DFT results

Crystal	Space group	Theory	Result
KBaInF6	P-31c	DFT (r2SCAN)	energy above hull 85 meV/atom; cohesive energy 4.47 eV/atom; density 4.15 g/cm³
Pt12CuZn3	P4/mmm	DFT (r2SCAN)	colour CIELAB (L*) 85; colour CIELAB (a*) -1; colour CIELAB (b*) 5; colour CIELAB (C*) 5